Relaxed structures from a DFT study of interstitial N at the threading edge (a-type) dislocation in SiC (P63mc)

They can include metastable forms and reference structures, such as a clean host or a free molecule. Learned potentials proposed many of the starting structures, and made any amorphous part.

The defect in the perfect supercell (C240NSi240, charge -1), relaxed in r2SCAN:
481
Lattice="15.3883 -15.992 0 15.3883 15.992 0 0 0 10.0766" pbc="T T T"
Si 6.159 -5.343 0.001
Si 4.623 -2.689 -0.001
Si 7.692 -2.668 0.001
Si 26.161 -2.668 0.001
Si 9.225 0 -0.001
Si 24.628 0 -0.001
Si 15.387 5.327 -0.001
Si 18.467 5.327 -0.001
Si 13.847 7.989 0
Si 16.927 7.989 0
Si 20.006 7.989 0
Si 12.306 10.649 0.001
Si 15.387 10.651 0.002
Si 18.466 10.651 0.002
Si 13.841 13.303 -0.001
Si 3.118 -0.076 0.117
Si 15.347 15.916 0.117
C 13.851 -13.326 1.875
C 16.927 -13.277 1.912
C 12.313 -10.66 1.883
C 15.38 -10.637 1.873
C 18.473 -10.637 1.873
C 7.697 -8.002 1.888
C 10.773 -7.996 1.886
C 13.846 -7.984 1.882
C 16.927 -7.984 1.882
C 20.007 -7.985 1.883
C 6.16 -5.342 1.89
C 9.234 -5.333 1.888
C 12.309 -5.325 1.886
C 15.387 -5.323 1.885
C 18.466 -5.323 1.885
C 21.545 -5.325 1.886
C 24.619 -5.333 1.888
C 4.625 -2.684 1.891
C 7.695 -2.67 1.891
C 10.77 -2.664 1.888
C 13.848 -2.661 1.886
C 16.927 -2.661 1.886
C 20.005 -2.661 1.886
C 23.083 -2.664 1.888
C 26.158 -2.67 1.891
C 6.159 -0.006 1.889
C 9.232 -0.001 1.888
C 12.309 0.001 1.887
C 15.387 0.002 1.887
C 18.466 0.002 1.887
C 21.544 0.001 1.887
C 24.621 -0.001 1.888
C 27.694 -0.006 1.889
C 4.613 2.666 1.875
C 7.689 2.663 1.886
C 10.768 2.664 1.887
C 13.847 2.664 1.887
C 16.927 2.664 1.887
C 20.006 2.664 1.887
C 23.085 2.664 1.887
C 26.164 2.663 1.886
C 6.152 5.332 1.883
C 9.229 5.328 1.886
C 12.307 5.327 1.888
C 15.387 5.327 1.888
C 18.466 5.327 1.888
C 21.546 5.327 1.888
C 24.625 5.328 1.886
C 7.692 7.996 1.886
C 10.768 7.99 1.888
C 13.847 7.99 1.889
C 16.927 7.99 1.889
C 20.006 7.99 1.889
C 12.305 10.65 1.89
C 15.386 10.652 1.891
C 18.467 10.652 1.891
C 13.84 13.308 1.891
C 16.927 13.312 1.888
C 3.117 -0.045 1.977
C 15.348 15.947 1.977
Si 15.396 -14.213 2.501
Si 13.859 -11.549 2.509
Si 16.927 -11.512 2.495
Si 9.237 -8.888 2.517
Si 12.314 -8.884 2.514
Si 15.386 -8.874 2.512
Si 18.467 -8.874 2.512
Si 21.539 -8.884 2.514
Si 7.697 -6.225 2.52
Si 10.773 -6.22 2.517
Si 13.848 -6.213 2.515
Si 16.927 -6.213 2.515
Si 20.005 -6.213 2.516
Si 23.08 -6.22 2.517
Si 6.158 -3.565 2.522
Si 9.232 -3.555 2.52
Si 12.309 -3.551 2.518
Si 21.544 -3.551 2.518
Si 24.62 -3.555 2.52
Si 15.387 -3.55 2.517
Si 18.466 -3.55 2.517
Si 1.538 -0.908 2.538
Si 7.694 -0.889 2.521
Si 10.769 -0.887 2.519
Si 13.847 -0.886 2.518
Si 16.927 -0.886 2.518
Si 20.006 -0.886 2.518
Si 23.084 -0.887 2.519
Si 26.159 -0.889 2.521
Si 3.069 1.779 2.501
Si 6.144 1.774 2.515
Si 9.226 1.777 2.518
Si 12.306 1.777 2.518
Si 15.386 1.777 2.518
Si 18.467 1.777 2.518
Si 21.547 1.777 2.518
Si 24.627 1.777 2.518
Si 27.709 1.774 2.515
Si 4.606 4.443 2.509
Si 7.686 4.44 2.516
Si 10.766 4.44 2.518
Si 13.846 4.441 2.519
Si 16.927 4.441 2.519
Si 20.007 4.441 2.519
Si 23.087 4.44 2.518
Si 26.167 4.44 2.516
Si 9.228 7.104 2.517
Si 12.307 7.104 2.519
Si 15.387 7.104 2.52
Si 18.466 7.104 2.52
Si 21.546 7.104 2.519
Si 10.768 9.767 2.52
Si 13.847 9.767 2.521
Si 16.927 9.768 2.521
Si 20.006 9.767 2.521
Si 12.306 12.427 2.522
Si 15.385 12.431 2.522
Si 18.468 12.431 2.522
Si 4.643 -0.914 2.551
Si 29.21 -0.914 2.551
C 15.384 -14.214 4.385
C 13.855 -11.547 4.407
C 16.927 -11.478 4.359
C 9.236 -8.887 4.412
C 12.312 -8.882 4.41
C 15.384 -8.864 4.406
C 18.469 -8.864 4.406
C 21.541 -8.882 4.41
C 7.697 -6.225 4.414
C 10.773 -6.219 4.412
C 13.847 -6.209 4.41
C 16.927 -6.207 4.409
C 20.006 -6.209 4.41
C 23.08 -6.219 4.412
C 6.16 -3.564 4.417
C 9.234 -3.556 4.414
C 24.619 -3.556 4.414
C 12.309 -3.549 4.412
C 15.387 -3.547 4.411
C 18.466 -3.547 4.411
C 21.544 -3.549 4.412
C 1.538 -0.906 4.415
C 4.646 -0.912 4.423
C 7.697 -0.891 4.417
C 10.771 -0.887 4.414
C 13.848 -0.885 4.413
C 16.927 -0.884 4.412
C 20.005 -0.885 4.413
C 23.082 -0.887 4.414
C 26.156 -0.891 4.417
C 29.207 -0.912 4.423
C 3.081 1.778 4.385
C 6.15 1.773 4.412
C 9.229 1.776 4.413
C 12.308 1.778 4.413
C 15.387 1.778 4.413
C 18.466 1.778 4.413
C 21.545 1.778 4.413
C 24.624 1.776 4.413
C 27.703 1.773 4.412
C 4.61 4.445 4.407
C 7.689 4.441 4.411
C 10.768 4.441 4.413
C 13.847 4.441 4.413
C 16.927 4.441 4.414
C 20.006 4.441 4.413
C 23.085 4.441 4.413
C 26.164 4.441 4.411
C 9.229 7.105 4.412
C 12.307 7.104 4.414
C 15.387 7.104 4.415
C 18.466 7.104 4.415
C 21.546 7.104 4.414
C 10.767 9.767 4.414
C 13.847 9.767 4.416
C 16.927 9.768 4.416
C 20.006 9.767 4.416
C 12.305 12.428 4.417
C 15.385 12.432 4.419
C 18.468 12.432 4.419
Si 16.927 -13.257 4.914
Si 13.861 -13.329 5.032
Si 12.319 -10.663 5.033
Si 15.391 -10.643 5.029
Si 18.462 -10.643 5.029
Si 7.698 -8 5.037
Si 10.775 -7.997 5.035
Si 13.849 -7.987 5.034
Si 16.927 -7.986 5.032
Si 20.004 -7.987 5.034
Si 23.078 -7.997 5.035
Si 6.158 -5.337 5.04
Si 9.234 -5.332 5.037
Si 12.31 -5.327 5.035
Si 15.387 -5.324 5.034
Si 18.466 -5.324 5.034
Si 21.543 -5.327 5.035
Si 24.619 -5.333 5.037
Si 4.622 -2.676 5.05
Si 7.694 -2.668 5.04
Si 10.77 -2.664 5.037
Si 13.848 -2.662 5.036
Si 16.927 -2.661 5.035
Si 20.005 -2.662 5.036
Si 23.083 -2.664 5.037
Si 26.159 -2.668 5.04
Si 3.097 -0.015 4.991
Si 6.157 -0.002 5.05
Si 9.23 0 5.039
Si 12.308 0.001 5.037
Si 15.387 0.002 5.036
Si 18.466 0.002 5.036
Si 21.545 0.001 5.037
Si 24.623 0 5.039
Si 27.695 -0.002 5.05
Si 30.756 -0.015 4.991
Si 4.604 2.663 5.032
Si 7.685 2.663 5.036
Si 10.766 2.664 5.037
Si 13.846 2.665 5.037
Si 16.927 2.665 5.037
Si 20.007 2.665 5.037
Si 23.087 2.664 5.037
Si 26.168 2.663 5.036
Si 6.146 5.329 5.033
Si 9.226 5.328 5.036
Si 12.306 5.328 5.037
Si 15.386 5.329 5.037
Si 18.467 5.329 5.037
Si 21.547 5.328 5.037
Si 24.628 5.328 5.036
Si 10.767 7.992 5.037
Si 13.847 7.992 5.038
Si 16.927 7.993 5.039
Si 20.006 7.992 5.038
Si 12.306 10.655 5.04
Si 15.387 10.658 5.041
Si 18.466 10.658 5.041
Si 13.843 13.316 5.05
Si 16.927 13.321 5.047
C 16.927 -13.204 6.72
C 13.86 -13.33 6.923
C 12.314 -10.661 6.921
C 15.384 -10.641 6.917
C 18.47 -10.641 6.917
C 7.696 -8 6.926
C 10.772 -7.996 6.924
C 13.846 -7.984 6.921
C 16.927 -7.983 6.92
C 20.007 -7.984 6.921
C 6.156 -5.337 6.928
C 9.233 -5.332 6.926
C 12.308 -5.325 6.924
C 15.387 -5.322 6.923
C 18.466 -5.322 6.923
C 21.545 -5.325 6.924
C 24.62 -5.332 6.926
C 4.615 -2.674 6.934
C 7.692 -2.668 6.928
C 10.769 -2.663 6.926
C 13.847 -2.661 6.925
C 16.927 -2.66 6.924
C 20.006 -2.661 6.925
C 23.084 -2.663 6.926
C 26.161 -2.668 6.928
C 3.084 -0.021 6.859
C 6.145 0.001 6.936
C 9.227 0.001 6.928
C 12.307 0.001 6.926
C 15.387 0.002 6.925
C 18.466 0.002 6.925
C 21.546 0.001 6.926
C 24.626 0.001 6.928
C 27.708 0.001 6.936
C 4.605 2.662 6.923
C 7.687 2.664 6.924
C 10.767 2.664 6.926
C 13.847 2.665 6.926
C 16.927 2.665 6.926
C 20.006 2.665 6.926
C 23.086 2.664 6.926
C 26.166 2.664 6.924
C 6.151 5.331 6.921
C 9.229 5.328 6.924
C 12.307 5.328 6.926
C 15.387 5.327 6.926
C 18.466 5.327 6.926
C 21.546 5.328 6.926
C 24.624 5.328 6.924
C 7.692 7.996 6.924
C 10.769 7.992 6.926
C 13.847 7.99 6.927
C 16.927 7.99 6.927
C 20.006 7.991 6.927
C 12.308 10.655 6.928
C 15.387 10.653 6.929
C 18.466 10.653 6.929
C 13.85 13.318 6.934
C 16.927 13.315 6.935
C 15.381 15.971 6.859
Si 1.538 0.98 7.207
Si 15.412 -12.436 7.537
Si 18.441 -12.436 7.537
Si 16.927 -9.765 7.55
Si 12.325 -12.442 7.554
Si 10.778 -9.775 7.554
Si 13.852 -9.765 7.551
Si 20.001 -9.765 7.551
Si 9.235 -7.11 7.556
Si 12.31 -7.103 7.554
Si 15.387 -7.102 7.552
Si 18.466 -7.102 7.552
Si 21.543 -7.103 7.554
Si 4.616 -4.448 7.562
Si 7.693 -4.444 7.559
Si 10.769 -4.44 7.556
Si 13.848 -4.439 7.555
Si 16.927 -4.438 7.554
Si 20.006 -4.439 7.555
Si 23.084 -4.44 7.556
Si 26.16 -4.444 7.559
Si 3.07 -1.77 7.557
Si 6.149 -1.777 7.561
Si 9.228 -1.776 7.558
Si 12.307 -1.775 7.556
Si 15.387 -1.775 7.556
Si 18.466 -1.775 7.556
Si 21.546 -1.775 7.556
Si 24.625 -1.776 7.558
Si 27.704 -1.777 7.561
Si 4.578 0.886 7.561
Si 7.681 0.888 7.56
Si 10.765 0.888 7.557
Si 13.846 0.888 7.556
Si 16.927 0.889 7.556
Si 20.007 0.888 7.556
Si 23.088 0.888 7.557
Si 26.172 0.888 7.56
Si 29.275 0.886 7.561
Si 6.14 3.55 7.554
Si 9.224 3.551 7.556
Si 12.305 3.551 7.557
Si 15.386 3.552 7.557
Si 18.467 3.552 7.557
Si 21.548 3.551 7.557
Si 24.629 3.551 7.556
Si 7.687 6.217 7.554
Si 10.766 6.215 7.556
Si 13.846 6.215 7.557
Si 16.927 6.215 7.558
Si 20.007 6.215 7.557
Si 23.087 6.215 7.556
Si 9.23 8.882 7.556
Si 12.307 8.879 7.558
Si 15.387 8.879 7.559
Si 18.466 8.879 7.559
Si 21.546 8.879 7.558
Si 13.848 11.544 7.562
Si 16.927 11.544 7.563
Si 15.394 14.222 7.557
N 1.537 1.506 8.733
C 12.315 -12.442 9.447
C 15.379 -12.398 9.447
C 18.474 -12.399 9.447
C 10.773 -9.774 9.449
C 13.841 -9.754 9.443
C 16.927 -9.756 9.444
C 20.012 -9.754 9.443
C 12.306 -7.099 9.449
C 15.386 -7.098 9.447
C 18.467 -7.098 9.447
C 21.547 -7.099 9.449
C 13.847 -4.437 9.45
C 16.927 -4.437 9.449
C 20.006 -4.437 9.45
C 6.15 3.55 9.447
C 7.692 6.218 9.449
C 9.233 -7.109 9.451
C 4.623 -4.465 9.455
C 7.694 -4.447 9.453
C 10.769 -4.439 9.451
C 23.084 -4.439 9.451
C 26.159 -4.447 9.453
C 3.096 -1.814 9.455
C 6.155 -1.785 9.455
C 9.23 -1.777 9.453
C 12.308 -1.775 9.451
C 15.387 -1.774 9.45
C 18.466 -1.774 9.45
C 21.545 -1.775 9.451
C 24.623 -1.777 9.453
C 27.698 -1.785 9.455
C 4.589 0.874 9.46
C 7.687 0.886 9.454
C 10.767 0.887 9.452
C 13.847 0.888 9.451
C 16.927 0.888 9.451
C 20.006 0.888 9.451
C 23.086 0.887 9.452
C 26.166 0.886 9.454
C 29.264 0.874 9.46
C 9.228 3.551 9.451
C 12.307 3.55 9.451
C 15.387 3.55 9.452
C 18.466 3.55 9.452
C 21.546 3.55 9.451
C 24.625 3.551 9.451
C 10.768 6.214 9.451
C 13.847 6.213 9.452
C 16.927 6.212 9.453
C 20.006 6.213 9.452
C 23.085 6.214 9.451
C 9.232 8.882 9.451
C 12.306 8.873 9.453
C 15.387 8.874 9.454
C 18.466 8.874 9.454
C 21.547 8.873 9.453
C 13.841 11.527 9.455
C 16.927 11.533 9.456
C 15.369 14.178 9.455
C 1.538 0.734 9.933
Si 16.926 -13.346 10.044
Si 13.875 -13.323 10.063
Si 12.318 -10.663 10.069
Si 15.382 -10.646 10.066
Si 18.471 -10.647 10.066
Si 7.697 -8.002 10.075
Si 10.774 -7.997 10.073
Si 13.846 -7.988 10.07
Si 16.927 -7.989 10.069
Si 20.007 -7.988 10.07
Si 9.233 -5.332 10.075
Si 12.308 -5.327 10.074
Si 15.387 -5.326 10.072
Si 18.466 -5.326 10.072
Si 21.545 -5.327 10.074
Si 24.62 -5.333 10.075
Si 10.768 -2.664 10.075
Si 13.847 -2.663 10.074
Si 16.927 -2.663 10.074
Si 20.006 -2.663 10.074
Si 23.085 -2.664 10.075
Si 6.141 -0.002 10.075
Si 12.306 0.001 10.075
Si 15.386 0.001 10.075
Si 18.467 0.001 10.075
Si 21.547 0.001 10.075
Si 27.712 -0.002 10.075
Si 4.589 2.669 10.063
Si 7.683 2.665 10.073
Si 10.765 2.664 10.075
Si 13.846 2.664 10.075
Si 16.927 2.664 10.075
Si 20.007 2.664 10.075
Si 23.088 2.664 10.075
Si 26.17 2.665 10.073
Si 6.147 5.329 10.069
Si 9.226 5.327 10.074
Si 12.306 5.327 10.075
Si 21.547 5.327 10.075
Si 24.627 5.327 10.074
Si 7.691 7.995 10.073
Si 10.767 7.99 10.075
Si 16.927 13.316 10.073

The defect in the perfect supercell (C240NSi240, charge +1), relaxed in r2SCAN:
481
Lattice="15.3883 -15.992 0 15.3883 15.992 0 0 0 10.0766" pbc="T T T"
Si 15.386 -10.648 0.008
Si 18.496 -10.601 0.011
Si 10.771 -7.998 0
Si 13.848 -7.994 0.003
Si 16.927 -7.985 0.006
Si 20.014 -7.975 0.004
Si 6.158 -5.333 0.002
Si 9.236 -5.334 0.002
Si 12.312 -5.332 0.002
Si 15.387 -5.328 0.002
Si 18.463 -5.325 0.001
Si 4.63 -2.674 0.007
Si 7.706 -2.672 0.006
Si 10.779 -2.669 0.003
Si 13.851 -2.666 0.001
Si 16.925 -2.664 0
Si 6.228 -0.006 0.011
Si 9.261 -0.003 0.005
Si 12.322 -0.001 0.002
Si 15.39 0 -0.001
Si 4.667 2.692 0.013
Si 7.72 2.671 0.006
Si 10.785 2.666 0.002
Si 13.855 2.665 -0.001
Si 6.173 5.346 0.006
Si 9.242 5.332 0.001
Si 7.697 8.001 -0.001
Si 17.005 -13.1 0.13
Si 3.319 -0.045 0.124
C 0.021 0.013 1.804
C 13.847 -13.329 1.875
C 12.31 -10.664 1.887
C 15.39 -10.654 1.897
C 18.475 -10.644 1.901
C 7.694 -7.997 1.887
C 10.772 -7.999 1.888
C 13.848 -7.995 1.891
C 16.927 -7.992 1.895
C 20.009 -7.987 1.892
C 6.157 -5.332 1.89
C 9.235 -5.333 1.89
C 12.311 -5.332 1.89
C 15.387 -5.33 1.891
C 18.464 -5.328 1.89
C 21.541 -5.328 1.886
C 24.616 -5.333 1.881
C 4.625 -2.667 1.896
C 7.701 -2.668 1.895
C 10.776 -2.667 1.891
C 13.85 -2.666 1.89
C 16.925 -2.665 1.888
C 20 -2.664 1.886
C 23.074 -2.666 1.881
C 26.148 -2.671 1.873
C 6.178 -0.002 1.901
C 9.247 -0.001 1.894
C 12.317 -0.001 1.89
C 15.389 0 1.888
C 18.463 0.001 1.886
C 21.536 0.001 1.882
C 24.609 -0.001 1.876
C 27.68 -0.003 1.863
C 4.633 2.673 1.898
C 7.705 2.666 1.894
C 10.779 2.665 1.89
C 13.852 2.666 1.888
C 16.927 2.666 1.886
C 20.002 2.666 1.884
C 23.078 2.666 1.881
C 26.156 2.663 1.878
C 6.162 5.336 1.894
C 9.237 5.331 1.889
C 12.313 5.33 1.886
C 15.389 5.331 1.885
C 18.465 5.332 1.885
C 21.542 5.331 1.885
C 24.62 5.329 1.885
C 7.695 7.997 1.888
C 10.77 7.993 1.884
C 13.848 7.995 1.882
C 16.926 7.997 1.884
C 20.004 7.997 1.886
C 12.303 10.655 1.877
C 15.385 10.661 1.877
C 18.465 10.663 1.885
C 13.837 13.314 1.863
C 16.925 13.327 1.874
C 16.948 -13.276 1.973
C 3.132 -0.006 1.969
Si 15.386 -14.201 2.495
Si 13.847 -11.547 2.518
Si 9.232 -8.886 2.518
Si 12.309 -8.885 2.52
Si 15.386 -8.874 2.527
Si 18.472 -8.866 2.529
Si 21.547 -8.877 2.523
Si 7.696 -6.223 2.521
Si 10.773 -6.221 2.521
Si 13.848 -6.217 2.522
Si 16.926 -6.213 2.523
Si 20.004 -6.211 2.522
Si 23.078 -6.218 2.517
Si 6.165 -3.562 2.526
Si 9.24 -3.558 2.524
Si 12.314 -3.555 2.522
Si 15.388 -3.553 2.521
Si 18.462 -3.551 2.519
Si 21.537 -3.552 2.516
Si 24.609 -3.558 2.51
Si 1.55 -0.896 2.494
Si 7.717 -0.893 2.53
Si 10.783 -0.891 2.524
Si 13.854 -0.889 2.521
Si 16.926 -0.888 2.519
Si 19.999 -0.888 2.516
Si 23.071 -0.89 2.512
Si 26.141 -0.896 2.505
Si 29.216 -0.899 2.468
Si 6.175 1.778 2.531
Si 9.246 1.776 2.525
Si 12.317 1.776 2.521
Si 15.39 1.777 2.519
Si 18.464 1.777 2.517
Si 21.538 1.777 2.514
Si 24.613 1.775 2.51
Si 27.69 1.774 2.505
Si 7.702 4.445 2.524
Si 10.777 4.442 2.52
Si 13.852 4.442 2.518
Si 16.927 4.442 2.517
Si 20.003 4.442 2.516
Si 23.079 4.442 2.515
Si 26.156 4.441 2.514
Si 4.628 4.456 2.531
Si 9.233 7.107 2.519
Si 12.31 7.106 2.515
Si 15.388 7.107 2.515
Si 18.465 7.107 2.516
Si 21.542 7.107 2.517
Si 10.764 9.768 2.513
Si 13.844 9.77 2.51
Si 16.925 9.772 2.514
Si 20.005 9.771 2.518
Si 12.293 12.429 2.505
Si 15.381 12.434 2.504
Si 18.468 12.435 2.517
Si 16.933 -11.498 2.567
Si 4.665 -0.909 2.565
Si 3.109 1.795 2.555
C 29.212 -0.902 4.35
C 15.387 -14.22 4.388
C 13.851 -11.552 4.413
C 16.93 -11.531 4.443
C 9.232 -8.886 4.412
C 12.31 -8.887 4.414
C 15.387 -8.884 4.422
C 18.467 -8.879 4.422
C 21.543 -8.883 4.417
C 7.694 -6.22 4.415
C 10.772 -6.222 4.415
C 13.849 -6.221 4.417
C 16.925 -6.219 4.417
C 20.002 -6.217 4.415
C 23.077 -6.221 4.41
C 6.158 -3.555 4.421
C 9.236 -3.556 4.418
C 12.312 -3.556 4.416
C 15.387 -3.555 4.415
C 18.462 -3.554 4.413
C 21.537 -3.554 4.41
C 24.61 -3.558 4.404
C 1.534 -0.886 4.386
C 4.636 -0.896 4.441
C 7.704 -0.89 4.422
C 10.778 -0.891 4.418
C 13.851 -0.89 4.415
C 16.925 -0.889 4.413
C 19.999 -0.889 4.41
C 23.072 -0.891 4.405
C 26.143 -0.895 4.396
C 3.09 1.783 4.431
C 6.162 1.776 4.425
C 9.239 1.776 4.418
C 12.314 1.776 4.415
C 15.389 1.776 4.413
C 18.464 1.777 4.411
C 21.54 1.777 4.409
C 24.617 1.775 4.405
C 27.695 1.774 4.4
C 4.619 4.446 4.424
C 7.696 4.442 4.418
C 10.774 4.442 4.414
C 13.851 4.442 4.412
C 16.927 4.443 4.411
C 20.003 4.443 4.41
C 23.08 4.442 4.409
C 26.159 4.44 4.409
C 9.231 7.106 4.412
C 12.309 7.107 4.41
C 15.387 7.108 4.409
C 18.465 7.109 4.41
C 21.542 7.108 4.412
C 10.764 9.768 4.406
C 13.845 9.772 4.405
C 16.925 9.774 4.408
C 20.004 9.775 4.413
C 12.295 12.429 4.396
C 15.383 12.439 4.4
C 18.465 12.442 4.412
Si 13.845 -13.329 5.025
Si 16.928 -13.318 5.022
Si 12.307 -10.662 5.036
Si 7.693 -7.998 5.037
Si 10.77 -7.998 5.038
Si 13.846 -7.995 5.042
Si 16.926 -7.992 5.044
Si 20.007 -7.989 5.042
Si 6.156 -5.334 5.04
Si 9.234 -5.333 5.04
Si 12.31 -5.332 5.04
Si 15.386 -5.33 5.04
Si 18.463 -5.328 5.039
Si 21.54 -5.329 5.036
Si 24.614 -5.334 5.031
Si 7.7 -2.669 5.044
Si 10.776 -2.667 5.041
Si 13.85 -2.666 5.04
Si 16.925 -2.665 5.038
Si 19.999 -2.665 5.035
Si 23.073 -2.667 5.03
Si 26.145 -2.672 5.023
Si 3.087 -0.004 5.022
Si 9.244 -0.001 5.043
Si 12.316 -0.001 5.04
Si 15.389 0 5.038
Si 18.462 0 5.035
Si 21.535 0 5.032
Si 24.607 -0.003 5.026
Si 27.678 -0.008 5.006
Si 30.737 -0.022 4.956
Si 7.705 2.667 5.044
Si 10.779 2.665 5.04
Si 13.853 2.665 5.037
Si 16.927 2.666 5.036
Si 20.002 2.666 5.034
Si 23.077 2.665 5.031
Si 26.153 2.664 5.028
Si 6.162 5.336 5.043
Si 9.237 5.331 5.039
Si 12.313 5.33 5.036
Si 15.389 5.33 5.035
Si 18.465 5.331 5.035
Si 21.541 5.331 5.034
Si 24.618 5.33 5.034
Si 7.694 7.997 5.037
Si 10.769 7.993 5.033
Si 13.848 7.994 5.032
Si 16.926 7.995 5.033
Si 20.003 7.995 5.035
Si 12.301 10.653 5.026
Si 15.384 10.658 5.028
Si 18.464 10.659 5.034
Si 13.831 13.314 5.006
Si 16.923 13.325 5.024
Si 15.381 -10.655 5.053
Si 18.474 -10.648 5.053
Si 4.62 -2.674 5.052
Si 6.173 0 5.053
Si 4.63 2.672 5.051
C 30.687 -0.051 6.812
C 13.849 -13.332 6.921
C 16.926 -13.345 6.921
C 12.31 -10.665 6.925
C 15.388 -10.672 6.941
C 18.468 -10.662 6.937
C 7.693 -7.996 6.926
C 10.771 -7.998 6.927
C 13.849 -8 6.93
C 16.926 -7.998 6.932
C 20.004 -7.994 6.929
C 6.154 -5.329 6.929
C 9.233 -5.332 6.929
C 12.31 -5.333 6.929
C 15.387 -5.333 6.929
C 18.463 -5.331 6.928
C 21.538 -5.331 6.924
C 24.612 -5.335 6.919
C 4.61 -2.661 6.94
C 7.696 -2.666 6.932
C 10.774 -2.667 6.93
C 13.849 -2.667 6.928
C 16.924 -2.666 6.926
C 19.998 -2.666 6.923
C 23.071 -2.668 6.918
C 26.142 -2.674 6.911
C 3.065 0.007 6.92
C 6.16 0.001 6.936
C 9.239 -0.001 6.931
C 12.314 -0.001 6.928
C 15.388 -0.001 6.926
C 18.462 0 6.924
C 21.534 -0.001 6.92
C 24.603 -0.004 6.913
C 27.667 -0.014 6.895
C 4.625 2.669 6.942
C 7.701 2.666 6.933
C 10.777 2.665 6.928
C 13.852 2.665 6.926
C 16.927 2.666 6.924
C 20.002 2.666 6.923
C 23.078 2.665 6.92
C 26.155 2.663 6.917
C 6.159 5.333 6.932
C 9.235 5.33 6.927
C 12.312 5.33 6.925
C 15.389 5.331 6.923
C 18.465 5.332 6.923
C 21.542 5.332 6.923
C 24.62 5.33 6.923
C 7.692 7.996 6.926
C 10.768 7.992 6.921
C 13.848 7.995 6.921
C 16.926 7.997 6.922
C 20.004 7.998 6.924
C 12.298 10.651 6.913
C 15.384 10.661 6.917
C 18.464 10.664 6.923
C 13.821 13.308 6.895
C 16.922 13.33 6.92
Si 1.437 0.826 7.337
Si 26.148 -4.45 7.546
Si 24.605 -1.781 7.546
Si 27.674 -1.79 7.534
Si 23.068 0.888 7.549
Si 26.134 0.884 7.538
Si 29.191 0.876 7.513
Si 12.305 8.876 7.55
Si 13.833 11.532 7.538
Si 16.923 11.547 7.549
Si 15.354 14.182 7.513
Si 15.393 -12.454 7.564
Si 12.304 -12.44 7.55
Si 18.474 -12.437 7.557
Si 10.769 -9.774 7.556
Si 13.847 -9.776 7.561
Si 16.927 -9.771 7.564
Si 20.012 -9.766 7.562
Si 9.232 -7.109 7.558
Si 12.309 -7.109 7.56
Si 15.386 -7.107 7.561
Si 18.465 -7.105 7.561
Si 21.544 -7.104 7.558
Si 4.614 -4.443 7.56
Si 7.696 -4.445 7.56
Si 10.773 -4.444 7.56
Si 13.849 -4.443 7.56
Si 16.924 -4.441 7.559
Si 20.001 -4.441 7.556
Si 23.076 -4.443 7.552
Si 3.068 -1.766 7.563
Si 6.16 -1.779 7.563
Si 9.238 -1.779 7.562
Si 12.313 -1.778 7.56
Si 15.387 -1.777 7.558
Si 18.461 -1.776 7.556
Si 21.535 -1.777 7.552
Si 4.625 0.893 7.556
Si 7.708 0.89 7.563
Si 10.78 0.888 7.56
Si 13.853 0.889 7.558
Si 16.926 0.889 7.556
Si 19.998 0.889 7.554
Si 6.171 3.561 7.565
Si 9.243 3.555 7.56
Si 12.316 3.554 7.557
Si 15.39 3.554 7.556
Si 18.465 3.555 7.554
Si 21.539 3.555 7.553
Si 24.615 3.554 7.551
Si 7.7 6.222 7.559
Si 10.774 6.217 7.556
Si 13.851 6.218 7.554
Si 16.927 6.219 7.554
Si 20.003 6.219 7.555
Si 23.08 6.219 7.555
Si 9.231 8.882 7.554
Si 15.387 8.881 7.55
Si 18.464 8.884 7.554
Si 21.542 8.884 7.557
N 1.064 0.608 9.016
C 12.314 -12.443 9.445
C 26.149 -4.451 9.441
C 23.078 -4.441 9.446
C 21.535 -1.776 9.447
C 24.605 -1.779 9.441
C 27.67 -1.792 9.432
C 19.997 0.89 9.448
C 23.064 0.89 9.443
C 26.119 0.888 9.432
C 29.139 0.873 9.417
C 15.39 3.555 9.45
C 18.465 3.556 9.449
C 21.54 3.556 9.447
C 24.617 3.555 9.445
C 10.775 6.216 9.45
C 13.852 6.219 9.448
C 16.928 6.221 9.448
C 20.003 6.221 9.449
C 23.081 6.22 9.45
C 9.233 8.883 9.448
C 12.305 8.872 9.444
C 15.388 8.884 9.445
C 18.465 8.888 9.449
C 13.829 11.517 9.432
C 16.926 11.558 9.444
C 15.325 14.141 9.417
C 15.413 -12.454 9.469
C 18.535 -12.371 9.456
C 10.772 -9.776 9.45
C 13.849 -9.776 9.456
C 16.932 -9.768 9.46
C 20.028 -9.747 9.457
C 9.233 -7.11 9.453
C 12.311 -7.11 9.454
C 15.387 -7.107 9.456
C 18.467 -7.104 9.456
C 21.549 -7.099 9.452
C 4.615 -4.441 9.455
C 7.696 -4.444 9.455
C 10.773 -4.445 9.455
C 13.849 -4.443 9.454
C 16.925 -4.442 9.453
C 20.001 -4.441 9.451
C 6.165 -1.777 9.46
C 9.24 -1.778 9.457
C 12.313 -1.778 9.454
C 15.387 -1.777 9.453
C 18.461 -1.776 9.45
C 3.079 -1.747 9.468
C 4.717 0.913 9.455
C 7.733 0.894 9.457
C 10.787 0.889 9.454
C 13.854 0.889 9.452
C 16.926 0.89 9.45
C 6.186 3.569 9.459
C 9.247 3.556 9.455
C 12.317 3.555 9.452
C 7.705 6.225 9.454
C 21.543 8.885 9.452
C 1.978 1.141 9.811
Si 30.566 -0.118 10.004
Si 13.844 -13.341 10.068
Si 12.307 -10.664 10.075
Si 7.694 -7.997 10.075
Si 21.541 -5.324 10.074
Si 24.613 -5.334 10.069
Si 19.998 -2.664 10.074
Si 23.07 -2.666 10.069
Si 26.135 -2.678 10.061
Si 18.461 0.001 10.074
Si 21.53 0 10.071
Si 24.592 -0.003 10.065
Si 27.624 -0.016 10.055
Si 16.927 2.666 10.074
Si 20.001 2.666 10.072
Si 23.075 2.666 10.07
Si 26.15 2.663 10.065
Si 12.315 5.33 10.074
Si 15.39 5.331 10.073
Si 18.465 5.331 10.073
Si 21.541 5.331 10.073
Si 24.618 5.33 10.072
Si 10.769 7.99 10.072
Si 13.848 7.993 10.07
Si 16.927 7.995 10.072
Si 20.004 7.996 10.074
Si 12.294 10.641 10.065
Si 15.383 10.657 10.065
Si 18.463 10.661 10.074
Si 13.798 13.272 10.055
Si 16.913 13.332 10.068
